When the (11-20) NiAl₆ surface (R-3m) (4.2 Å thin film) is calculated with DFT-PBEsol, the mean distance to the nearest neighbour is 2.638 Å, the distance between the film's outermost nuclei is 2.874 Å and the shortest distance between two atoms is 2.382 Å.

We ran r2SCAN+rVV10 on the (11-20) chromium mononitride surface (P-6m2) (9.4 Å thin film) (remark: doubtful: it includes the strain energy of another functional's geometry) and found that its surface energy is 3.1 J/m2.

We ran PET-OMat-S (machine-learned potential) on Mo₇RuN₈ (P-3m1) and found that its bulk modulus is 339 GPa.

When a neutral H interstitial in InHF2 (P4/mmm) (32-atom cell) is calculated with HSE06@PBE, the net spin moment of the cell is 1 μB and the largest spin moment on one atom is 0.264 μB.

We ran DFT-PBE on the (11-20) bismuth antimonide surface (R3m) (8.9 Å thin film) and found that its electron affinity is 4.2 eV.

When Sn₂GeSi₃N₈ (C2) is calculated with HSE03, the calculated widest gap near the Fermi level is 2.824 eV and the calculated gap between filled and empty levels is 2.824 eV.

When the (010) sodium bismuth disulfide surface (Fdd2) (8.7 Å thin film) is calculated with DFT (r2SCAN) (remark: doubtful: it includes the strain energy of another functional's geometry), the surface energy is 0.3 J/m2.

When the point defect Al_Si in fluorite-type cobalt disilicide (1 out of 16) is calculated with PET-OMat-S (machine-learned potential), the substitution energy is 0.1 eV.

We ran DFT (LDA) on the (010) titanium orthosilicate surface (Cmmm) (9.4 Å thin film) and found that its surface energy is 1.5 J/m2.

We ran PET-OMat-S (machine-learned potential) on Nb4Zn2AgAl6Si3 (Pmm2) and found that its shear modulus (Hill average) is 78.22 GPa, its Young's modulus (Hill average) is 195.0 GPa and its highest zone-centre vibration of the computed cell is 396.9 cm⁻¹.

We ran DFT (r2SCAN) on the (11-20) surface of Fe3Ge2 (P-6m2) (7.9 Å film) and found that its magnetic moment is 1.5 μB/atom.

When the point defect P_S in HfSTe (P3m1) (1 out of 9) is calculated with PBE+D3(BJ), the density of states within about 0.4 eV of the Fermi level is 0.186 states/eV per atom.

When the point defect Vac_S (q = 0) in MoSSe (P-6m2) (24 atoms per supercell, pure elements as reference) is calculated with vdW-DF-cx (remark: doubtful: it includes the strain energy of another functional's geometry), the formation energy is 3.5 eV.

We ran rVV10 on a sheet of GeBiSbTe4 (R3m) (2 layers) and found that its cleavage energy is 0.5 J/m2.

We ran DFT-PBE on GeSi₂ (C2/m) and found that its calculated band gap is 0.4 eV.

When a neutral Si vacancy (site 5 of 14) in SnSi7 (Pm) (32-atom cell, Sn-rich) is calculated with DFT-PBE, the formation energy is 2.0 eV.

We ran DFT (r2SCAN) on the (110) CrAu₄ surface (I4/m) (9.3 Å thin film) and found that its density of states within about 0.2 eV of the Fermi level is 0.382 states/eV per atom, its spin polarisation near the Fermi level is 25.56 % and its largest spin moment on one atom is 3.921 μB.

We ran PET-MAD-S 1.6 (machine-learned potential) on the point defect Vac_Pt (q = 0) in PtSiS (P2₁3) (24 atoms per supercell, pure elements as reference) and found that its formation energy is 4.9 eV.

We ran hybrid DFT (HSE06) on the (11-20) InAlPAs surface (P3m1) (8.2 Å thin film) and found that its calculated smallest direct gap is 2.517 eV.

We ran DFT-PBE on the (110) barium yttrium tantalate surface (Fm-3m) (11.9 Å thin film) (remark: doubtful: it includes the strain energy of another functional's geometry) and found that its surface energy is 1.3 J/m2.

When the (010) surface of Pt2GeSi (Pmc21) (17.9 Å film) is calculated with DFT-PBE, the density of states within about 0.2 eV of the Fermi level is 0.367 states/eV per atom.

We ran r2SCAN+rVV10 on TaSnSe₄ (P2/m) and found that its density of states within about 0.2 eV of the Fermi level is 0.401 states/eV per atom.

We ran r2SCAN+rVV10 on the (001) TiGeSi surface (C2/c) (4.3 Å thin film) and found that its density of states within about 0.2 eV of the Fermi level is 0.690 states/eV per atom.

When a film, in (10-10) orientation, of SnCu (thickness ≈ 11 Å) is calculated with DFT (LDA) (remark: doubtful), the density of states within about 0.2 eV of the Fermi level is 0.469 states/eV per atom.